| formula | symmetry | system | method | calculated bandgap [eV] | expt. |
|---|---|---|---|---|---|
| thortveitite-type In$_2$Ge$_2$O$_7$ | - | - | HSE | 3.90 | band gap 4.43 eV |
| SrSnS$_3$ (11-20) surface | R-3 | 6.8 Å thick | HSEsol | 2.14 | - |
| Br2 Cs2 F2 I2 Ru1 | Fmmm | - | optB88-vdW | 0.33 | - |
| Sc3Au2Al2Zn2 | Cm | - | HSE | 0.00 | - |
| CaIr$_2$SiGe (100) surface | P4/nmm | 6.2 Å thick | DFT-LDA | 0.00 | - |
| Rb$_3$Tl$_2$AgO$_2$S | P-4m2 | - | HSE | 1.53 | - |
| V$_3$Ru (001) surface | Cmcm | 6.3 Å thick | HSE | 0.00 | - |
| HfMn$_2$P$_2$ | - | (100) slab, thickness ≈ 8 Å, indices referred to the ordered cell, Re substituted for the outermost Mn | HSE | 0.00 | - |